crystal; case; theory; remark; result
surface reaction CH2CNC_ads → CH2C_ads + CN_ads over Ir(111); -; harmonic transition-state theory on rev-vdW-DF2; this method missed its lab check on barriers; "log10 of the forward rate constant in s⁻¹ (200 °C) 7.0; log10 of the forward rate constant in s⁻¹ (300 °C) 8.2; log10 of the forward rate constant in s⁻¹ (400 °C) 9.0; log10 of the backward rate constant in s⁻¹ (300 °C, per site at unit coverages) 3.2"
non-crystalline In–Ga–Zn oxide with [In]:[Ga]:[Zn] = 4:2:3; "O atom (neighbours Zn at 2.02 Å (which has 4 O), Zn at 2.05 Å (4 O), Zn at 2.11 Å (4 O), In at 2.13 Å (5 O); 2.62 Å from the defect) at an O vacancy (charge 0; the missing O was bonded to 2 In, 1 Ga and 1 Zn; nearest metals In at 1.7 Å, Zn at 1.9 Å, In at 2.5 Å, Ga at 2.6 Å and Zn at 3.5 Å), broadening of 1 eV, energy axis shifted so the ZnO peak matches experiment"; LAK with a full core hole on r2SCAN geometries; "not checked against measurements; a learned potential made the glass; it may ionize in a larger cell"; "peak cross-section of the O K-edge absorption (1st of 3 peaks) 1.08 Mb; peak cross-section of the O K-edge absorption (2nd of 3 peaks) 0.67 Mb; peak cross-section of the O K-edge absorption (3rd of 3 peaks) 0.44 Mb"